Simulation summary

[r2SCAN+rVV10] neodymium scandium antimonide NdScSb (space group I4/mmm, no. 139), (101)-oriented surface, terminated by a half-occupied layer of Sc, with Nd beneath: outer atoms move out from slab middle (Sc) = -0.06 Å
[r2SCAN+rVV10] rhenium ditelluride (space group P-1, no. 2): exfoliation energy = 21.5 meV/Å², exfoliation energy = 79 meV/atom, layer ionisation energy = 4.82 eV
[r2SCAN with HSE06 band edges] strontium calcium sulfide SrCa5S6 (space group C2/m, no. 12), interstitial Ca (Ca(i)), in the growth that favours it most (remark: further charges may be stable): formation energy with Fermi level at valence band top (charge +2) = -1.71 eV, formation energy with Fermi level at valence band top (charge +1) = 1.52 eV, formation energy with Fermi level at valence band top (charge 0) = 4.90 eV
[r2SCAN with HSE06 band edges] Cu2BeSiS4 (space group I-42m), Si on Be's site, in the growth that favours it most (remark: further charges may be stable): formation energy with Fermi level at valence band top (charge -4) = 12.95 eV
[r2SCAN] NaCl-type cadmium monosulfide, (111)-oriented surface, terminated by a half-occupied layer of S, with Cd beneath: surface energy = 0.67 J/m²
[HSE06] CuAu-I ordered In0.5Ga0.5As (space group P-4m2, no. 115), Be–C complex (Be(Ga)–C(As)), an ordered alloy: binding energy (positive if they attract) (Be_Ga(-1) + C_As(-1) → Be_Ga–C_As(-2)) = -0.49 eV
[r2SCAN] ZrSi2-type titanium digermanide, (001)-oriented surface, TiGe2-terminated, with TiGe2 beneath: surface energy = 1.12 J/m²
[HSE06] monoclinic zirconium(IV) oxide, interstitial H atom (H(i)): transition level above valence band (+1/-1) = 4.00 eV, transition level below conduction band (+1/-1) = 1.21 eV
[r2SCAN] ZrNi2Al5 (space group I4/mmm), (101) surface, ending in Al over Ni: work function = 4.54 eV
[r2SCAN+rVV10] silver copper tantalum telluride Ag2CuTaTe4 (space group P-42m, no. 111), (100)-oriented surface, terminated by a half-occupied layer of Ag, with 2 Te beneath: tensile surface stress averaged over directions = 0.1 N/m
[HSE06 on a learned potential's paths] BaBiO(BO3) (space group Pnma), Ba migration by the interstitial mechanism, charge: 2, path: the easiest: migration barrier = 0.20 eV
[r2SCAN] TixZn1−xNiSb (x = 0.75) (space group F-43m, no. 216), disordered solid solution: mean nearest neighbour distances (Ti–Ni) = 2.55 Å, mean nearest neighbour distances (Zn–Ni) = 2.58 Å